Simulation summary

ωB97M-V/C-PCM//B3LYP-D4 gives the aqueous cleavage of the Ga-P bond of Ga(OH)2(H2O)-PH2 (a cluster model of GaP) by acid hydrolysis with H3O⁺ (no further explicit waters, etchant at 1 mol/L, hydrolysis) (remark: this method missed its lab check; includes the metal's uptake of water; the metal may hold too few waters; with so few waters the separated reactants lie too high, so the etchant seems too reactive) a Gibbs energy of the reactant complex relative to the separated reactants (25 °C) of -79.6 kJ/mol, a Gibbs energy of the first transition state relative to the separated reactants (2 H transfers, 25 °C) of 0.0 kJ/mol, a Gibbs energy of the intermediate relative to the separated reactants (with the bond whole and no new group other than water on the metal, 25 °C) of -68.5 kJ/mol, a Gibbs energy of the second transition state relative to the separated reactants (Ga-P breaks, 25 °C) of -56.3 kJ/mol and a Gibbs energy of the product complex relative to the separated reactants (25 °C) of -57.5 kJ/mol. r2SCAN+rVV10//rev-vdW-DF2 gives HF_ads → F_ads + H_ads on the (111) surface of copper (remark: the same calculation in rev-vdW-DF2 missed its lab check) an activation barrier from the adsorbed reactant of 0.77 eV and an energy of the transition state relative to the gas-phase reactant of 0.57 eV. HSE06 hybrid DFT gives C on Si's site next to N on Si's site in diamond cubic Si in Fd-3m (charge 0, spin 1/2, about C3v symmetry, nucleus: N with 3 Si at 1.83 Å, part of the defect, 3.56 Å from the atom with the most spin) (remark: sensitive to the k-mesh; rough, as it's sensitive to the k-mesh) a principal ¹⁴N hyperfine value (smallest in size) of 4.12 MHz, a principal ¹⁴N hyperfine value (middle in size) of 4.12 MHz, a principal ¹⁴N hyperfine value (largest in size) of 4.67 MHz and a core-polarization part of the isotropic ¹⁴N hyperfine coupling of 0.00 MHz. LAK predicts that orthorhombic Ca2Hg intermetallic in #62 (r2SCAN structure, axes b < a < c) has a ballistic conductance per area (across the (111) plane) of 0.389 ×10¹⁵ S/m². ωB97M-V//ωB97X-D3(BJ) predicts that the gas-phase reaction MoF6 + cyclo[NHSiH2NHSiH2] → Mo(NHSiH2NHSiH2F)F5 (second reactant: a molecular model of a silazane ring of two Si; surface modeled: silicon nitride) (remark: not checked against measurements; a structure keeps a stray imaginary mode) has an activation enthalpy at 298 K (from separated reactants, singlet path) of -21.3 kJ/mol. rev-vdW-DF2 gives an Ta_3 cluster adsorbed on the α-cristobalite SiO2(101) surface at a coverage of 4.9 single silanols/nm² (lowest form found, unreacted with the surface) (remark: the same calculation in r2SCAN+rVV10 missed its lab check; may include a change of the surface itself; a much lower form may have been missed; rests on an intact structure that is metastable against reacting with the surface) an energy per atom relative to the bulk metal of 4.06 eV and a binding energy per atom against free atoms (positive if bound) of 4.20 eV. GGA-PBEsol predicts that polar orthorhombic (Pca21) HfO2 with Ni on 9.38% of the cation sites and compensating vacancies on 4.69% of the O sites (stress-free, one quasi-random Hf29Ni3O61 cell) (remark: not checked against measurements) has a lattice constant a of 5.195 Å, a lattice constant b of 5.009 Å and a lattice constant c of 5.042 Å. r2SCAN meta-GGA predicts that a free-standing 1.87 nm thick (101) film of CuAl2 in I4/mcm (30 atomic layers, both faces Al-terminated and cut 0.34 Å above the next Cu layer, 300 K, current along [1-1-1]) (remark: not checked against measurements) has a ballistic conductance per width (Fermi level shifted by -0.2 eV) of 13.2 G₀/nm, a ballistic conductance per width (Fermi level shifted by -0.1 eV) of 14.6 G₀/nm, a ballistic conductance per width (Fermi level shifted by +0.1 eV) of 14.0 G₀/nm and a ballistic conductance per width (Fermi level shifted by +0.2 eV) of 13.7 G₀/nm. ωB97M-V/SMD//B3LYP-D4 gives the second transition state in the aqueous cleavage of the Sn-O bond of Sn(OH)3-OZn(OH)(H2O)2 (a cluster model of an oxide of In, Ga, Zn or Sn, such as IGZO or ITO) by H3PO4 (3 further explicit waters, etchant at 1 mol/L, a path on which the metal first binds the new group; at this point: H transfer) a Sn-O Wiberg bond order (bond to the leaving group) of 0.28, an intrinsic atomic orbital charge on the central Sn of 1.93 e and an intrinsic atomic orbital charge on the leaving O of -0.85 e. HSE06 hybrid DFT gives a germanium dangling bond back-bonded to three germanium atoms near the interface of GeO2 with Ge(001) (0.9 Å into the Ge from interface 1, total charge 0, reaction: Ge-H + H2O → Ge-OH + H2) (remark: one path at one site in one model; not checked against measurements) a forward barrier of 1.78 eV. HSE06 on r2SCAN geometries predicts that a Zn atom (neighbours O at 1.96, 2.01, 2.16 and 2.20 Å; H at 1.73 Å; nearest metal Ga at 3.09 Å; 1.73 Å from the defect) at an O vacancy holding one H (charge 0; as H on metal; the missing O was bonded to 1 Ga and 2 Zn; nearest metals Ga at 1.7 Å, Zn at 1.8 Å, Zn at 2.2 Å, Zn at 2.6 Å and Ga at 3.2 Å) in amorphous In-Ga-Zn oxide (In:Ga:Zn = 1:3:6) (remark: not checked against measurements; a learned potential made the glass; the isotropic part lacks core polarization; this form is never the stable one in HSE06) has an isotropic ⁶⁷Zn hyperfine coupling of 37.9 MHz, a principal ⁶⁷Zn hyperfine value (smallest in size) of 33.2 MHz, a principal ⁶⁷Zn hyperfine value (middle in size) of 34.4 MHz and a principal ⁶⁷Zn hyperfine value (largest in size) of 46.0 MHz. PBEsol ΔSCF on r2SCAN+rVV10 geometries predicts that a surface Ru atom (bonded to 9 Ru, and to P of the adsorbate; 0.1 Å above the adsorbate-free surface's top heavy atom) beside intact adsorbed PH3 on bare Ru(0001) (coverage 0.99 per nm²) (remark: its lab check passed, but had no case like this; at best metastable, as a reacted form is lower) has a core-level Ru 3d5/2 binding energy (from the Fermi level, calibrated to one measured line) of 279.72 eV and a core-level Ru 3d5/2 binding-energy shift (relative to the substrate's own line) of -0.28 eV. DFT-LDA predicts that zinc blende Zn0.67Mg0.33O with uncompensated vacancies on 6.25% of the O sites (stress-free, one quasi-random Zn32Mg16O45 cell) (remark: not checked against measurements) has an energy relative to the wurtzite phase of 24.6 meV per formula unit. ωB97X-D3(BJ) predicts that gaseous Si(SiH3)Cl3⁻ (doublet, anion of: trichloro(silyl)silane) has a largest Cl-Si-Si angle (at the central atom) of 104 degrees. GGA-PBEsol predicts that a single Co adatom on Pd(100) (remark: the same calculation in r2SCAN+rVV10 missed its lab check on metal adatoms) has an adsorption energy from the free atom (negative if bound) of -4.793 eV. scalar-relativistic MP2 predicts that the Ti–Rh pair (neutral atoms, isolated) (lowest electronic state found, relative to the separate atoms) (remark: not checked against measurements; far from CCSD(T), as second order isn't enough) has an interaction energy (1.3 Å apart) of 14.60 eV and an interaction energy (1.5 Å apart) of -1.356 eV.